Simulation summary

Calculations on Ce2PuN2Se2 (C2/m) with DFT-r2SCAN yield a site-projected magnetic moment of Ce of 0.80 Bohr magnetons, a site-projected magnetic moment of Pu of 3.74 Bohr magnetons, a site-projected magnetic moment of N of -0.14 Bohr magnetons and a site-projected magnetic moment of Se of -0.05 Bohr magnetons.
Calculations on Y2CoSi (Amm2) with DFT-r2SCAN yield a site-projected magnetic moment of Co of 1.51 Bohr magnetons.
Calculations on TiNi₁₂Zn₃ (P4/mmm) with DFT-r2SCAN yield a site-projected magnetic moment of Ti of -0.15 Bohr magnetons.
Calculations on Ti₉In₃C₂ (P3̄m1) with DFT-r2SCAN yield a site-projected magnetic moment of C of -0.06 Bohr magnetons.
Calculations on TlCaVBr₆ (C2/c) with r2SCAN+U+rVV10 yield a site-projected magnetic moment of V of 1.86 Bohr magnetons.
With r2SCAN+rVV10, we obtain for K₂Ce₂InS₆ (C2/m) a site-projected magnetic moment of Ce of 0.56 Bohr magnetons.
With DFT-r2SCAN, we obtain for LiPbNp₂O₈ (C2/m) a site-projected magnetic moment of Np of 0.47 Bohr magnetons.
With r2SCAN+U+rVV10, we obtain for CsTl₂VCl₆ (R3̄) a site-projected magnetic moment of V of 1.76 Bohr magnetons.
With DFT-r2SCAN, we obtain for Mn₃VS₈ (P6₃mc) a site-projected magnetic moment of Mn of 3.11 Bohr magnetons and a site-projected magnetic moment of V of 1.26 Bohr magnetons.
With r2SCAN+U, we obtain for RbU(PO₄)₂ (P3̄m1) a site-projected magnetic moment of U of 0.89 Bohr magnetons.
Calculations on CrRh₁₂Ir₃ (P4/mmm) with DFT-r2SCAN yield a site-projected magnetic moment of Cr of 2.71 Bohr magnetons.
Calculations on PbIn₂PaBr₈ (P2/m) with r2SCAN+rVV10 yield a site-projected magnetic moment of Pa of 0.96 Bohr magnetons.
With r2SCAN+rVV10, we obtain for Ba₆GaSb₂ (P6̄2m) a site-projected magnetic moment of Ga of -0.11 Bohr magnetons.
Calculations on TiMnNi₂Pt₂Al₂ (P4̄m2) with DFT-r2SCAN yield a site-projected magnetic moment of Ti of 0.15 Bohr magnetons, a site-projected magnetic moment of Mn of 3.90 Bohr magnetons, a site-projected magnetic moment of Ni of 0.44 Bohr magnetons and a site-projected magnetic moment of Pt of 0.13 Bohr magnetons.
Calculations on Na₃YPu₂S₆ (C2/m) with DFT-r2SCAN yield a site-projected magnetic moment of Pu of 4.73 Bohr magnetons.
Calculations on Na₃La₂PuSe₆ (C2/m) with r2SCAN+rVV10 yield a site-projected magnetic moment of Pu of 4.82 Bohr magnetons.
Calculations on K₂U₂HfS₆ (C2/m) with r2SCAN+rVV10 yield a site-projected magnetic moment of U of 2.45 Bohr magnetons and a site-projected magnetic moment of Hf of 0.14 Bohr magnetons.
Calculations on Rb4La3PuSe8 (R-3m) with r2SCAN+rVV10 yield a site-projected magnetic moment of Pu of 4.85 Bohr magnetons.
With DFT-r2SCAN, we obtain for Ni2Pd13 (P-1) a site-projected magnetic moment of Ni of 1.26 Bohr magnetons.
Calculations on Rb₄KF₆ (R3̄c) with DFT-r2SCAN yield a site-projected magnetic moment of F of 0.17 Bohr magnetons.
Calculations on BaEuSiS₄ (P2₁/m) with r2SCAN+rVV10 yield a site-projected magnetic moment of Eu of 6.85 Bohr magnetons.
With r2SCAN+rVV10, we obtain for BiTiS₃ (Pnma) a site-projected magnetic moment of Ti of 0.70 Bohr magnetons.
With r2SCAN+U, we obtain for Na2TlPuI6 (R3) a site-projected magnetic moment of Pu of 4.93 Bohr magnetons.
Calculations on SrCuNpO5 (P-1) with DFT-r2SCAN yield a site-projected magnetic moment of Cu of 0.59 Bohr magnetons.